First-principles data

formula  case  theory  remark  In 1s binding energy shift in the initial-state approximation, relative to the In mean in the pristine film [eV]  In 1s binding energy shift without final-state effects, relative to the same atom in the absence of the defect [eV]
am-InGaZnO4  In atom (neighbours O at 2.12, 2.14, 2.21 and 2.31 Å; H at 1.80 Å; nearest metal In at 3.14 Å; 1.8 Å from the defect) at an O vacancy holding one H (charge -1; as H on metal; the missing O was bonded to 2 In and 2 Zn; nearest metals In at 2.0 Å, Zn at 2.0 Å, In at 2.5 Å, Zn at 2.8 Å and Ga at 3.6 Å)  r2SCAN meta-GGA  not checked against measurements; a learned potential made the glass; it may ionize in a larger cell; metals trap two of the electrons, and in HSE06 such forms are almost never as stable as charge +1; without the cell's charged background, about 0.2 eV higher per unit of positive charge; with the core hole its sign may differ  0.53  0.46